Simulation summary

compound	system	theory	remark	result
a-SiO2 with a surface OH coverage of 4.1 per nm²	reaction [C4H7O2]* + MoCl5 → Cl* + [C4H7O2]MoCl4 at a full inhibitor layer of butanoic acid (bound by nPrCOOH + OH* → C4H7O2* + H2O; 3.4 per nm²), 1.45 nm² supercell, gas pressure 10 Pa	transition-state theory on HSE06-D3(BJ)//r2SCAN+rVV10	not checked against measurements; an unconfirmed saddle; one patch of a glass that a learned potential made; the separated products may be too high; the slab has a lower form; with estimated vibrations	log10 of the site-normalised net rate (s⁻¹) at 250 °C, parallel reactions not considered -8.4; log10 of the site-normalised net rate (s⁻¹) at 400 °C, parallel reactions not considered -6.6; log10 of the site-normalised net rate (s⁻¹) at 550 °C, parallel reactions not considered -5.5
a-Al2O3 with a surface OH coverage of 7.2 per nm²	reaction O-[C4H12NSi]* + AlMe2(OiPr) → O-AlMe(OiPr)* + [C4H12NSi]Me (AlMe2(OiPr) = isopropoxodimethylaluminium) at a full inhibitor layer of bis(dimethylamino)dimethylsilane (bound by SiMe2(NMe2)2 + H* → SiC4H12N* + C2H7N; 1.8 per nm²), less one molecule per cell,, 1.11 nm² supercell, gas pressure 10 Pa	transition-state theory on r2SCAN+rVV10	not checked against measurements; from a constrained structure, not a true saddle; one patch of a glass that a learned potential made; other bonds change too; the slab has a lower form; with estimated vibrations	log10 of the site-normalised net rate (s⁻¹) at 150 °C, parallel reactions not considered -7.2; log10 of the site-normalised net rate (s⁻¹) at 250 °C, parallel reactions not considered -3.3; log10 of the site-normalised net rate (s⁻¹) at 350 °C, parallel reactions not considered -0.7
amorphous Si3N4 surface with 4.3 NH2 nm⁻² and 4.3 NH nm⁻²	reaction RuO4 → RuO4* (in which the surface's Si-N bond parts) at a full inhibitor layer of butyltrihydroxysilane (bound by Si(nBu)(OH)3 + NH2* → SiC4H11O3* + NH3; 3.4 per nm²), 1.16 nm² supercell, gas pressure 10 Pa	transition-state theory on HSE06-D3(BJ)//r2SCAN+rVV10	not checked against measurements; a structure isn't fully relaxed; from a constrained structure, not a true saddle; its edge-sharing tetrahedra may be unusually reactive; its electronic state is in doubt; one patch of a glass that a learned potential made; the final products' energy is unknown; the slab has a lower form; with estimated vibrations	log10 of the site-normalised net rate (s⁻¹) at 150 °C, parallel reactions not considered -26.7; log10 of the site-normalised net rate (s⁻¹) at 250 °C, parallel reactions not considered -21.4; log10 of the site-normalised net rate (s⁻¹) at 350 °C, parallel reactions not considered -17.7
clean Ru(0001)	reaction SiH3(NiPr2) → SiH2(NiPr2)* + H* (SiH3(NiPr2) = (diisopropylamino)silane) at a full inhibitor layer of aniline (bound by aniline → C6H6N* + ½ H2; 1.9 per nm²), less one molecule per cell,, 1.57 nm² supercell, gas pressure 10 Pa	transition-state theory on r2SCAN+rVV10	not checked against measurements; an upper limit; other bonds change too; with estimated vibrations	log10 of the site-normalised net rate (s⁻¹) at 150 °C, parallel reactions not considered 4.3; log10 of the site-normalised net rate (s⁻¹) at 250 °C, parallel reactions not considered 4.3; log10 of the site-normalised net rate (s⁻¹) at 350 °C, parallel reactions not considered 4.3
bare W(110)	reaction Hf(NMe2)4 → C8H23HfN4* + H* (by C-H scission; Hf(NMe2)4 = tetrakis(dimethylamido)hafnium) at a full inhibitor layer of diethyl sulfide (bound by Et2S → C2H5S* + C2H5*; 2.7 per nm²), less one molecule per cell,, 1.48 nm² cell, gas at 10 Pa	transition-state theory on r2SCAN+rVV10	not checked against measurements; an unconfirmed saddle; assumes that the H is carried off; the inhibitors move aside, over an unknown barrier; with estimated vibrations	log10 of the site-normalised net rate (s⁻¹) at 150 °C, parallel reactions not considered -0.5; log10 of the site-normalised net rate (s⁻¹) at 250 °C, parallel reactions not considered -1.7; log10 of the site-normalised net rate (s⁻¹) at 350 °C, parallel reactions not considered -2.5
a-HfO2 with a surface OH coverage of 6.7 per nm²	reaction O-H* + Ru(cymene)(chd) → O-Ru(cymene)(chd·H)* (Ru(cymene)(chd) = (1,3-cyclohexadiene)(p-cymene)ruthenium), 1.19 nm² supercell, gas pressure 10 Pa	transition-state theory on ωB97M-V//r2SCAN+rVV10	r2SCAN+rVV10 missed its lab check on sticking probabilities; a lower path may exist; one patch of a glass that a learned potential made; the product can fall back, so it assumes a further step that takes 1 s	log10 of the site-normalised net rate (s⁻¹) at 150 °C, parallel reactions not considered -8.1; log10 of the site-normalised net rate (s⁻¹) at 250 °C, parallel reactions not considered -7.1; log10 of the site-normalised net rate (s⁻¹) at 350 °C, parallel reactions not considered -8.3; log10 of the site-normalised net rate (s⁻¹) at 450 °C, parallel reactions not considered -9.4
bare Mo(110)	reaction MoCl5 → MoCl4* + Cl* at a full inhibitor layer of 1-hexyne (bound by BuCCH → C6H9* + ½ H2; 5.9 per nm²), 1.54 nm² cell, gas at 10 Pa	transition-state theory on rev-vdW-DF2//r2SCAN+rVV10	not checked against measurements; a structure isn't fully relaxed; from a constrained structure, not a true saddle; the adsorbed precursor is ionized, so this holds only at about one per cell; the final products' energy is unknown; the top may be a constrained point on the way into the layer; with estimated vibrations	log10 of the site-normalised net rate (s⁻¹) at 250 °C, parallel reactions not considered -29.4; log10 of the site-normalised net rate (s⁻¹) at 400 °C, parallel reactions not considered -23.1; log10 of the site-normalised net rate (s⁻¹) at 550 °C, parallel reactions not considered -19.0
fluorine-terminated TiN(111) with fluorine on every site that the next nitrogen layer would occupy	reaction Mo(CO)6 → Mo(CO)5* + CO, 0.93 nm² supercell, gas pressure 10 Pa	transition-state theory on rev-vdW-DF2//r2SCAN+rVV10	this method missed its lab check on sticking probabilities; the saddle may be that of another motion	log10 of the site-normalised net rate (s⁻¹) at 150 °C, parallel reactions not considered -15.2; log10 of the site-normalised net rate (s⁻¹) at 250 °C, parallel reactions not considered -12.0; log10 of the site-normalised net rate (s⁻¹) at 350 °C, parallel reactions not considered -9.9; log10 of the site-normalised net rate (s⁻¹) at 450 °C, parallel reactions not considered -8.3
bare Cu(111)	reaction HfCp(NMe2)3 → C11H22HfN3* + H* (by C-H scission; HfCp(NMe2)3 = (cyclopentadienyl)tris(dimethylamido)hafnium) at a full inhibitor layer of pivalic acid (bound by tBuCOOH → C5H9O2* + ½ H2; 3.4 per nm²), 1.48 nm² cell, gas at 10 Pa	transition-state theory on rev-vdW-DF2//r2SCAN+rVV10	not checked against measurements; a product has no bond to the surface, and might desorb; an unconfirmed saddle; assumes that the H is carried off; the inhibitors move aside, over an unknown barrier; with estimated vibrations	log10 of the site-normalised net rate (s⁻¹) at 150 °C, parallel reactions not considered -16.4; log10 of the site-normalised net rate (s⁻¹) at 250 °C, parallel reactions not considered -13.8; log10 of the site-normalised net rate (s⁻¹) at 350 °C, parallel reactions not considered -11.9